DFT results

When solid Ge3NH9 (SMILES [GeH3][N]([GeH3])[GeH3]) (hypothetical molecular crystal built by substitution into the Si analogue's structure, P-1, 2 f.u. per primitive cell) is calculated with r2SCAN+rVV10//rev-vdW-DF2 (remark: the same calculation in rev-vdW-DF2 missed its lab check on differences between like compounds), the vibrationless sublimation energy Δ_subE at 0 K is 57.9 kJ mol⁻¹ and the heat of sublimation at 298 K is 52.6 kJ mol⁻¹.
When the sublimation Zn2(C11H17)2(s) → Zn2(C11H17)2(g) (C11H17 has SMILES CCc1c(C)c(C)[c-](C)c1C) (2 formula units per primitive cell of the P-1 molecular crystal) is calculated with r2SCAN-D4//rev-vdW-DF2 (remark: the same calculation in rev-vdW-DF2 missed its lab check on differences between like compounds), the vibrationless sublimation energy Δ_subE at 0 K is 128.7 kJ mol⁻¹, the enthalpy of sublimation at 298 K, estimated as the static sublimation energy minus 2RT is 123.8 kJ mol⁻¹ and the van der Waals (D4) contribution to the static-lattice sublimation energy is 89.7 kJ mol⁻¹.
We ran rev-vdW-DF2 on solid Sn(C17H31N2)Cl (C17H31N2 has SMILES CCCCC(=NC1CCCCC1)[N-]C1CCCCC1) (molecular crystal, space group Cmc21, 2 formula units per primitive cell) (remark: this method missed its lab check on differences between like compounds; this functional's sublimation energies depend on the pseudopotentials) and found that its vibrationless sublimation energy Δ_subE at 0 K is 145.6 kJ mol⁻¹, its enthalpy of sublimation at 298 K, estimated as the static sublimation energy minus 2RT is 140.6 kJ mol⁻¹, its static sublimation energy without molecular relaxation is 159.5 kJ mol⁻¹ and its ΔE_relax (isolated molecule, crystal geometry → optimized geometry) is -13.9 kJ mol⁻¹.
We ran rev-vdW-DF2 on the solid-to-gas transition of W2Br8S2 (2 formula units per primitive cell of the P21/c molecular crystal) (remark: this method missed its lab check on differences between like compounds; this functional's sublimation energies depend on the pseudopotentials) and found that its vibrationless sublimation energy Δ_subE at 0 K is 172.7 kJ mol⁻¹, its heat of sublimation at 298 K is 167.7 kJ mol⁻¹, its static sublimation energy without molecular relaxation is 174.7 kJ mol⁻¹ and its ΔE_relax (isolated molecule, crystal geometry → optimized geometry) is -2.0 kJ mol⁻¹.
When solid Hf(C16H20)(BH4)2 (C16H20 has SMILES CC(C)(c1ccc[cH-]1)C(C)(C)c1ccc[cH-]1) (hypothetical molecular crystal built by substitution into the Zr analogue's structure, P-1, 2 f.u. per primitive cell) is calculated with r2SCAN+rVV10//rev-vdW-DF2 (remark: the same calculation in rev-vdW-DF2 missed its lab check on differences between like compounds), the vibrationless sublimation energy Δ_subE at 0 K is 134.2 kJ mol⁻¹ and the enthalpy of sublimation at 298 K, estimated as the static sublimation energy minus 2RT is 129.2 kJ mol⁻¹.
We ran r2SCAN-D4//rev-vdW-DF2 on solid Ru(C14H20Si2) (C14H20Si2 has SMILES C[Si](C)(c1ccc[cH-]1)[Si](C)(C)[c-]1cccc1) (hypothetical molecular crystal built by substitution into the Os analogue's structure, P21/c, 4 f.u. per primitive cell) (remark: the same calculation in rev-vdW-DF2 missed its lab check on differences between like compounds) and found that its vibrationless sublimation energy Δ_subE at 0 K is 104.3 kJ mol⁻¹, its enthalpy of sublimation at 298 K, estimated as the static sublimation energy minus 2RT is 99.3 kJ mol⁻¹ and its van der Waals (D4) contribution to the static-lattice sublimation energy is 70.1 kJ mol⁻¹.
When the sublimation 1/2 Al2(NEt2)2(tBu)2Cl2(s) → AlC8ClH19N(g) (molecular crystal, P-1, Z = 1 per primitive cell, hypothetical packing taken from the Ga analogue) is calculated with r2SCAN+rVV10//rev-vdW-DF2 (remark: the same calculation in rev-vdW-DF2 missed its lab check on differences between like compounds), the vibrationless sublimation energy Δ_subE at 0 K is 201.3 kJ mol⁻¹ and the heat of sublimation at 298 K is 195.4 kJ mol⁻¹.
We ran r2SCAN+rVV10//rev-vdW-DF2 on the formation of one gas-phase W2Cl8O2 molecule from 2 formula units of solid WOCl4 (chain structure, space group I4, 1 formula unit per primitive cell) (remark: the same calculation in rev-vdW-DF2 missed its lab check on differences between like compounds) and found that its vibrationless sublimation energy Δ_subE at 0 K is 183.3 kJ mol⁻¹ and its heat of sublimation at 298 K is 178.3 kJ mol⁻¹.